DFT results

YCu$_4$Al$_2$(101) slab (space group I4/mmm, #139), film 4.0 angstroms in thickness by r2SCAN -> calculated band gap 0.00 eV
BaTiPt (space group P4/nmm, #129) by HSE06 -> density of states within about 0.4 eV of the Fermi energy 0.887 states/eV per atom